Computed values

According to r2SCAN, TaVMo$_{14}$ (Cmmm, #65) has an imaginary part of the dielectric constant due to interband transitions at 3 eV of 23 and an imaginary part of the dielectric constant due to interband transitions at 5 eV of 19.
According to r2SCAN + SOC, CoNi$_{2}$Ir (Cm, #8) has a magnetic anisotropy energy density of 6.47 MJ/m³, a magnetic anisotropy energy (MAE) of 0.63 meV per magnetic atom, an anisotropy field of 17 T, a magnetic hardness parameter κ of 2.94, an upper limit of the energy product of 187 kJ/m³ and a magnetic polarization J (spin only) of 0.97 T.
According to r2SCAN, Sc$_{2}$Hf$_{2}$Zr (R$\bar{3}$m, #166) has an unscreened Drude plasma frequency ħω_p of 3.04 eV, a minimum unscreened plasma energy over polarizations of 2.09 eV, a first (lowest) plasmon energy of 15.18 eV, a plasmonic figure of merit −ε′/ε″ at 633 nm of 0.24, a solar-weighted absorptance of an optically thick sample of 40 % and a visible light transmittance of a 10 nm film of 31 %.
At the r2SCAN+rVV10 level, Bi2S2ICl (Pmm2) shows a 6s orbital population per Bi atom (occupied states) of 2.0, a centroid of the occupied Bi 6s PDOS (E$_{VBM}$ = 0) of -9.94 eV, a 6p orbital population per Bi atom (occupied states) of 2.1, a 3p orbital population per S atom (occupied states) of 4.7, a centroid of the occupied S 3p PDOS (E$_{VBM}$ = 0) of -2.22 eV and a 5p orbital population per I atom (occupied states) of 5.2.
At the r2SCAN+U shifted to the HSE06 gap level, MnTi(PO$_{4}$)$_{2}$ (R3, #146) shows a computed absorption threshold measured from the band-gap energy of 0.33 eV, an energy at which direct absorption first reaches 10 per micrometre of 2.98 eV, a linear absorption coefficient (direct transitions, 589 nm) of 0.00 per μm and an ideal PCE at 0.5 μm absorber thickness (direct transitions only) of 7.2 %.
According to r2SCAN shifted to the HSE06 gap, Rb$_{2}$LiGa$_{3}$F$_{12}$ (R$\bar{3}$m, #166) has an energy at which direct absorption first reaches 1 per micrometre of 8.18 eV, a computed absorption threshold measured from the band-gap energy of 0.33 eV, an energy at which direct absorption first reaches 10 per micrometre of 8.98 eV, a linear absorption coefficient (direct transitions, 589 nm) of 0.00 per μm and an ideal PCE at 0.5 μm absorber thickness (direct transitions only) of 0.0 %.
At the r2SCAN level, Sc$_{3}$Ir$_{2}$In$_{3}$ (P$\bar{6}$2m, #189) shows a Bader volume averaged over Sc sites of 10.8 Å³, a Bader volume averaged over Ir sites of 26.1 Å³ and a Bader volume averaged over In sites of 24.4 Å³.
At the HSE06 level, CS$_{2}$ (Cmce, #64) shows a computed band-gap energy of 3.85 eV.